Computed values

With r2SCANh, we obtain for Ag16Cd7PdGe8S32 in P1 a volume of 22.8 Å³ per atom.